Calculations on CuSn4 [Ccce] (-1.5% biaxial strain in the (010) plane) with PET-MAD-S 1.6 (machine-learned potential) (remark: doubtful) yield an energy relative to the unstrained cell of 4.112 meV/atom and a mean in-plane stress, positive in tension of -1.871 GPa.
With SevenNet-0 (machine-learned potential), we obtain for PbTeO3 [P21/m] (-2% uniaxial strain along [010]) an energy relative to the unstrained cell of 1.369 meV/atom and a uniaxial stress, positive in tension of -1.229 GPa.
With DFT (PBEsol), we obtain for ScInN2 [R-3m] (-2.25% uniaxial strain along [0001]) an energy relative to the unstrained cell of 5.947 meV/atom and a uniaxial stress, positive in tension of -7.094 GPa.
With PET-OMAD-S+D3(BJ) (machine-learned potential), we obtain for NaLiSe [F-43m] (-2.25% biaxial strain in the (001) plane, other dimensions held) an energy relative to the unstrained cell of 5.383 meV/atom and a mean in-plane stress, positive in tension of -1.890 GPa.